DFT results

Au3Ag (space group No. 65), neutral missing silver atom, 32-atom host supercell | HSE06 hybrid DFT | density of states within about 0.4 eV of the Fermi energy: 0.235 states/eV per atom
Ca2ScAg3 (space group P4/mmm), Cd substituting for Ag (14-fold site), 1 in 12 | r2SCAN+D3(BJ)-ATM | density of states within about 0.4 eV of the Fermi energy: 0.690 states/eV per atom
Ta5AlSi2 (space group I4/mcm), neutral H interstitial, 32-atom cell | AM05 | density of states within about 0.4 eV of the Fermi energy: 0.287 states/eV per atom
ordered Zr0.5Ti0.5Se2 (space group No. 10), bismuth substitutional on zirconium, substituted fraction x = 1/4 | r2SCAN+rVV10 | density of states within about 0.4 eV of the Fermi energy: 0.272 states/eV per atom
La5Pb3S (space group P63/mcm), neutral N interstitial, 36-atom cell | r2SCAN meta-GGA | density of states within about 0.4 eV of the Fermi energy: 0.548 states/eV per atom
L12 VCo3, hafnium substitutional on vanadium, doped with 12.5% hafnium | optB86b-vdW | density of states within about 0.4 eV of the Fermi energy: 1.085 states/eV per atom
TaFe4In (space group No. 216) | DFT-LDA | density of states within about 0.4 eV of the Fermi energy: 0.905 states/eV per atom | spin polarization near E_F: -7.39 % | maximum site-projected spin moment: 1.778 μ_B
CeMnNi4 (space group No. 216) | TM | density of states within about 0.4 eV of the Fermi energy: 0.918 states/eV per atom | spin polarization near E_F: -39.85 % | maximum site-projected spin moment: 3.827 μ_B
LaPdAuSn2 (space group No. 2) | GGA-PBEsol | density of states within about 0.4 eV of the Fermi energy: 0.439 states/eV per atom
Au3Zn (space group No. 187), silver substitutional on zinc, substituted fraction x = 1/9 | r2SCAN+D4+SOC (remark: doubtful) | density of states within about 0.4 eV of the Fermi energy: 0.383 states/eV per atom
CmPt2 (space group No. 227), neutral platinum substitutional on Cm, 24-atom host supercell | v2-sregTM | density of states within about 0.4 eV of the Fermi energy: 0.562 states/eV per atom | spin polarization near E_F: 2.15 % | M_tot per cell: 48.82 μ_B | maximum site-projected spin moment: 6.654 μ_B
BaZnGa2Al (space group No. 119) | HSEsol | density of states within about 0.4 eV of the Fermi energy: 0.285 states/eV per atom
RuB (space group No. 71), iron substitutional on ruthenium, doped with 25% iron | GGA-PBEsol | density of states within about 0.4 eV of the Fermi energy: 0.397 states/eV per atom
C38-type MnAlGe, indium substitutional on aluminum, substituted fraction x = 1/8 | HISS | density of states within about 0.4 eV of the Fermi energy: 0.261 states/eV per atom | spin polarization near E_F: -8.67 % | M_tot per cell: 30.7 μ_B | maximum site-projected spin moment: 4.101 μ_B
PdCu2Se4 (space group Imma), neutral Se vacancy (next to 3 Cu and 1 Pd), 28-atom cell | r2SCAN meta-GGA | density of states within about 0.4 eV of the Fermi energy: 0.588 states/eV per atom
Ti2FeCoSb2 (space group No. 115), neutral iron on the antimony site, 24-atom host supercell | GGA-PBEsol | density of states within about 0.4 eV of the Fermi energy: 0.782 states/eV per atom | M_tot per cell: 0.000 μ_B | maximum site-projected spin moment: 0.000 μ_B
Sn4Bi2P (space group No. 166) | OFR2 | density of states within about 0.4 eV of the Fermi energy: 0.422 states/eV per atom
C15 TiCo2, platinum substitutional on cobalt, substituted fraction x = 1/16 | HISS | density of states within about 0.4 eV of the Fermi energy: 0.769 states/eV per atom
La2AsTe (space group No. 166), lead substitutional on arsenic, doped with 25% lead | HSE06 hybrid DFT | density of states within about 0.4 eV of the Fermi energy: 0.322 states/eV per atom
ZrNb2Al (space group No. 123), tin substitutional on aluminum, substituted fraction x = 1/8 | HSE06 hybrid DFT | density of states within about 0.4 eV of the Fermi energy: 0.708 states/eV per atom
BaTeS2 (space group No. 99) | r2SCAN-L | density of states within about 0.4 eV of the Fermi energy: 0.190 states/eV per atom
Hf2TaMoSi2 (space group No. 31), neutral missing silicon atom (next to 5 Hf, 1 Mo and 3 Ta), 24-atom host supercell | SCAN+rVV10 | density of states within about 0.4 eV of the Fermi energy: 0.447 states/eV per atom
BaRhZn2 (space group No. 160), iron substitutional on rhodium, substituted fraction x = 1/8 | r2SCAN meta-GGA | density of states within about 0.4 eV of the Fermi energy: 0.503 states/eV per atom | spin polarization near E_F: -3.73 % | M_tot per cell: 2.814 μ_B | maximum site-projected spin moment: 2.858 μ_B
ordered TiW0.5Mo0.5S4 (space group No. 25), neutral molybdenum on the titanium site (site 1 of 2), 24-atom host supercell | LDA (VWN) | density of states within about 0.4 eV of the Fermi energy: 0.534 states/eV per atom
ScTe3, neutral missing tellurium atom (6-fold site) in a sheet, 32-atom host supercell | mBEEF | density of states within about 0.4 eV of the Fermi energy: 0.240 states/eV per atom
Zr6CoSn2 (space group No. 189), scandium substitutional on zirconium (13-fold site), substituted fraction x = 1/18 | r2SCAN meta-GGA | density of states within about 0.4 eV of the Fermi energy: 0.970 states/eV per atom
PuSe (space group Fm-3m) | PBEsol+SOC | density of states within about 0.4 eV of the Fermi energy: 2.448 states/eV per atom | maximum site-projected spin moment: 4.874 μ_B | magnitude of the largest atomic orbital magnetic moment: 2.166 μ_B
Ge7Si6C3 (space group No. 160), arsenic substitutional on germanium (site 1 of 7), doped with 14.3% arsenic | r2SCAN meta-GGA | density of states within about 0.4 eV of the Fermi energy: 0.155 states/eV per atom
MnSnSe4 (space group No. 12), neutral missing selenium atom (next to 2 Mn and 1 Sn), 36-atom host supercell | r2SCAN+rVV10 | density of states within about 0.4 eV of the Fermi energy: 0.205 states/eV per atom | spin polarization near E_F: 53.50 % | M_tot per cell: 19.47 μ_B | maximum site-projected spin moment: 3.805 μ_B
MoB3 (space group No. 166) | LAK | density of states within about 0.4 eV of the Fermi energy: 0.107 states/eV per atom
Pt7ZnSi2 (space group No. 139) | r2SCAN meta-GGA | density of states within about 0.4 eV of the Fermi energy: 0.392 states/eV per atom
WNbS4 (space group P-6m2) | r2SCAN+rVV10 | density of states within about 0.4 eV of the Fermi energy: 0.366 states/eV per atom